HISS predicts that an oxygen vacancy near the a-SiO2/β-Ga2O3(-201) interface (0.9 Å into the β-Ga2O3 from interface 2, at a site bonded to 3 Ga) (remark: one site in one model; not converged with the cell's size; the same calculation in HSE06 missed its lab check) has an effective U for charge state +1 of -1.06 eV.
HSE06 ΔSCF on r2SCAN+rVV10 geometries gives a Cu atom (in C5H7CuO2; bonded to 2 O, and to O of the surface) of the adsorbed product of the step O-H* + Cu(acac)2 → O-Cu(acac)* + Hacac on α-cristobalite SiO2(101) with 4.9 single silanols per nm² (coverage 0.61 per nm²) (remark: not checked against measurements; the product may have lower forms; less sure, as electrons probably drifted into a level that the hole pulls down; about the mean of a spin-split line; less sure for a transition metal in a compound) a core-level Cu 2p3/2 binding-energy shift (relative to Cu bonded to 2 O and 2 C in gaseous Cu(hfac)(vtms)) of 0.38 eV.
DFT-r2SCAN gives an O atom (bonded to 4 In; 3.07 Å from the defect) at an O vacancy with one H 4.0 Å away (charge -1; as H on metal; the missing O was bonded to 4 In; the metals nearest to the vacant site are In at 1.7 Å, In at 1.9 Å, In at 2.0 Å, Zn at 3.7 Å and Ga at 3.8 Å) in amorphous In-Ga-Zn oxide (In:Ga:Zn = 4:1:1) (remark: not checked against measurements; a learned potential made the glass; metals trap two of the electrons, and in HSE06 such forms are almost never as stable as charge +1; without the cell's charged background, about 0.2 eV higher per unit of positive charge; with the core hole its sign may differ) an initial-state chemical shift of the O 1s binding energy from its mean in the defect-free film of 0.07 eV and an O 1s binding energy shift in the initial-state approximation, relative to the same atom without the defect of 0.12 eV.
PBEsol + non-self-consistent spin-orbit coupling on rescaled r2SCAN geometries predicts that a substrate-free layer, 1.13 nm thick, parallel to the (11-20) plane of MoP [P-6m2] (7 atomic layers, with 5.6 N atoms/nm² adsorbed in an ordered layer on the top face, 300 K, current along [1-100]) (remark: not checked against measurements; functionals differ widely on its moments) has a ballistic conductance per unit width at E − EF = -0.2 eV of 4.15 G₀/nm, a ballistic conductance per unit width at E − EF = -0.1 eV of 4.35 G₀/nm, a ballistic conductance per unit width at E − EF = +0.1 eV of 4.52 G₀/nm and a ballistic conductance per unit width at E − EF = +0.2 eV of 3.80 G₀/nm.
r2SCAN-D4//ωB97X-D3(BJ) gives the gas-phase protolysis Mo(CH2CHCH2)4 + N2H4 → Mo(CH2CHCH2)3(NH2NH) + CH3CHCH2 (remark: the same calculation in ωB97M-V missed its lab check on transition metals' reaction enthalpies) an enthalpy change from reactants to products at 298 K of -59.8 kJ mol⁻¹.
DFT-HSE06 predicts that antisite aluminum on the nitrogen sublattice (AlN) in wurtzite AlN [P6_3mc] (net spin 2 μB at charge +2 and 3 μB at charge +1) (remark: such energies were too low in their lab check) has a vertical emission energy for radiative electron capture at charge state +2 of 1.50 eV, a vertical excitation energy from the defect level to the CBM, initial charge state +1 of 3.91 eV, a vertical optical emission energy, defect to valence band, charge +1 before capture of 1.69 eV and a vertical photoionisation energy for hole release from charge state +2 of 4.10 eV.
HSE06 on r2SCAN geometries predicts that an O atom (bonded to 2 Ga and 1 Zn; 2.89 Å from the defect) at an O vacancy (charge +2; the missing O was bonded to 1 In and 1 Ga; nearest metals In at 2.3 Å, Zn at 2.9 Å, Ga at 3.1 Å, In at 3.2 Å and In at 3.3 Å) in InGaZnO4 (amorphous, quench rate = 3 K/ps) (remark: such values missed their lab check; a learned potential made the glass; includes a lasting rearrangement of the glass) has a C_Q (e²qQ/h) of ¹⁷O of 5.37 MHz.
DFT-HSE06 gives a germanium dopant on an yttrium site complexed with a germanium dopant on an yttrium site (GeY–GeY) in cubic Y2O3 [Ia-3] (in its lowest form at each charge) (remark: not checked against measurements) a change in defect formation energy at -1.5% volumetric strain under hydrostatic deformation, charge state -2, Fermi level at the VBM of 128 meV, a change in defect formation energy at +1.5% volumetric strain under hydrostatic deformation, charge state -2, Fermi level at the VBM of -146 meV, a strain-induced change in formation energy of the defect in charge state -2 with the Fermi level at the valence band maximum, most favourable orientation, (001) biaxial strain of -2% of 15 meV, a change in defect formation energy at -1% strain under uniaxial stress along [110] for charge state -2, most favorable orientation, Fermi level at the VBM of -39 meV and a change in defect formation energy at +1% strain under uniaxial stress along [110] for charge state -2, most favorable orientation, Fermi level at the VBM of -112 meV.